First-principles data

Crystal  Case  Theory  Remark  C_Q (e²qQ/h) of ²H [MHz]  Electric field gradient asymmetry parameter
amorphous Ga-Zn oxide (Ga:Zn = 1:5)  H atom (neighbours Zn at 1.78 Å (which has 3 O), Zn at 1.83 Å (3 O), Zn at 1.93 Å (3 O); nearest O at 2.91 and 2.98 Å) at an O vacancy holding one H (charge +1; as H on metal; the missing O was bonded to 4 Zn; nearest metals Zn at 1.8 Å, Zn at 1.9 Å, Zn at 1.9 Å, Zn at 2.7 Å and Ga at 3.8 Å)  r2SCAN  such values missed their lab check, which had only other elements; a learned potential made the glass  -0.036  0.24
amorphous multicomponent oxide with In, Ga and Zn cations in a mole ratio of 3:1:2  H atom (of a hydroxyl; nearest O at 0.988 and 1.65 Å; its O has Ga at 1.92 Å (which has 5 O), Zn at 1.94 Å (5 O)) at an O vacancy holding two H (charge +2; as one H on metal and a hydroxyl; the missing O was bonded to 2 In and 1 Ga; nearest metals In at 2.1 Å, In at 2.4 Å, Ga at 2.4 Å, Ga at 3.2 Å and Zn at 3.5 Å)  r2SCAN  such values missed their lab check, which had only other elements; a learned potential made the glass  0.214  0.02
amorphous multicomponent oxide with In, Ga and Zn cations in a mole ratio of 2:2:1  H atom (of a hydroxyl; nearest O at 0.986 and 1.67 Å; its O has In at 2.23 Å (which has 6 O), In at 2.25 Å (6 O)) at interstitial H (charge -1; as a hydroxyl; nearest metals Ga at 2.3 Å, In at 2.6 Å, In at 2.7 Å, Ga at 2.7 Å and In at 2.9 Å)  r2SCAN  such values missed their lab check, which had only other elements; a learned potential made the glass; the structure isn't a minimum in HSE06; metals trap two of the electrons, and in HSE06 such forms are almost never as stable as charge +1  0.219  0.05
a-InGaZnO₄ model prepared by cooling at 3 K/ps  H atom (of a hydroxyl; nearest O at 1.001 and 1.71 Å; its O has Ga at 2.04 Å (which has 5 O), Zn at 2.16 Å (5 O), In at 2.18 Å (6 O)) at interstitial H (charge +1; as a hydroxyl; nearest metals Zn at 2.3 Å, Ga at 2.4 Å, Zn at 2.4 Å, In at 2.6 Å and Zn at 2.7 Å)  LAK on r²SCAN geometries  such values missed their lab check, which had only other elements; a learned potential made the glass  0.187  0.03
amorphous In-Ga-Zn oxide (In:Ga:Zn = 5:1:3)  H atom (neighbours In at 1.85 Å (which has 5 O), In at 2.05 Å (5 O); nearest O at 2.83 and 2.91 Å) at an O vacancy holding one H (charge +1; as H on metal; the missing O was bonded to 3 In and 1 Zn; nearest metals In at 2.0 Å, In at 2.4 Å, In at 2.5 Å, Zn at 2.9 Å and In at 3.4 Å)  LAK on r²SCAN geometries  such values missed their lab check, which had only other elements; a learned potential made the glass; the structure isn't a minimum in HSE06  0.061  0.13
amorphous In-Ga-Zn oxide (In:Ga:Zn = 1:1:4)  H atom (neighbours Ga at 1.61 Å (which has 3 O), Zn at 1.79 Å (4 O); nearest O at 2.71 and 2.76 Å) at an O vacancy holding two H (charge 0; as two H on metals; the missing O was bonded to 2 Ga and 1 Zn; nearest metals Zn at 1.9 Å, Ga at 1.9 Å, Ga at 2.1 Å, Ga at 3.0 Å and Ga at 3.1 Å)  HSE06 on r²SCAN geometries  such values missed their lab check, which had only other elements; a learned potential made the glass; includes a lasting rearrangement of the glass  0.092  0.12
amorphous In-Zn-O with In:Zn = 5:1  H atom (of a hydroxyl; nearest O at 0.995 and 1.74 Å; its O has In at 2.20 Å (which has 6 O), In at 2.23 Å (6 O), In at 2.29 Å (6 O)) at interstitial H (charge +1; as a hydroxyl; nearest metals In at 2.6 Å, In at 2.7 Å, In at 2.7 Å, In at 2.8 Å and In at 3.0 Å)  LAK on r²SCAN geometries  such values missed their lab check, which had only other elements; a learned potential made the glass  0.203  0.05
amorphous multicomponent oxide with In, Ga and Zn cations in a mole ratio of 2:3:1  H atom (neighbours Ga at 1.62 Å (which has 2 O), In at 2.08 Å (5 O), Zn at 2.25 Å (3 O); nearest O at 2.65 and 2.69 Å) at an O vacancy holding two H (charge 0; as two H on metals; the missing O was bonded to 2 In, 1 Ga and 1 Zn; nearest metals In at 1.8 Å, Ga at 2.1 Å, Zn at 2.4 Å, In at 2.4 Å and In at 3.4 Å)  LAK on r²SCAN geometries  such values missed their lab check, which had only other elements; a learned potential made the glass  0.072  0.29
amorphous In-Ga-O with In:Ga = 1:5  H atom (neighbours Ga at 1.63 Å (which has 3 O), Ga at 1.75 Å (4 O); nearest O at 2.43 and 2.67 Å) at an O vacancy holding one H (charge +1; as H on metal; the missing O was bonded to 3 Ga; nearest metals Ga at 1.8 Å, Ga at 1.8 Å, Ga at 2.2 Å, Ga at 3.5 Å and Ga at 3.9 Å)  r2SCAN  such values missed their lab check, which had only other elements; a learned potential made the glass  0.074  0.42
amorphous In-Ga-Zn oxide (In:Ga:Zn = 3:2:1)  H atom (of a hydroxyl; nearest O at 0.984 and 1.89 Å; its O has Ga at 2.05 Å (which has 6 O), In at 2.26 Å (5 O), In at 2.54 Å (5 O)) at interstitial H (charge +1; as a hydroxyl; nearest metals Ga at 2.4 Å, In at 2.6 Å, Zn at 2.6 Å, Ga at 2.8 Å and In at 3.1 Å)  LAK on r²SCAN geometries  such values missed their lab check, which had only other elements; a learned potential made the glass  0.240  0.01
amorphous In-Zn-O with In:Zn = 1:3  H atom (of a hydroxyl; nearest O at 1.010 and 1.50 Å; its O has Zn at 2.00 Å (which has 3 O), Zn at 2.02 Å (5 O), In at 2.16 Å (6 O)) at interstitial H (charge -1; as a hydroxyl; nearest metals Zn at 2.3 Å, Zn at 2.4 Å, In at 2.7 Å, Zn at 2.7 Å and Zn at 2.8 Å)  LAK on r²SCAN geometries  such values missed their lab check, which had only other elements; a learned potential made the glass; it may ionize in a larger cell; metals trap two of the electrons, and in HSE06 such forms are almost never as stable as charge +1  0.163  0.07
amorphous In-Ga-O with In:Ga = 3:1  H atom (neighbours In at 1.97 Å (which has 6 O), In at 2.03 Å (5 O), In at 2.08 Å (4 O); nearest O at 2.61 and 2.62 Å) at an O vacancy holding two H (charge 0; as two H on metals; the missing O was bonded to 3 In; nearest metals In at 1.9 Å, In at 2.1 Å, In at 2.1 Å, In at 3.7 Å and In at 3.7 Å)  r2SCAN  such values missed their lab check, which had only other elements; a learned potential made the glass  -0.037  0.23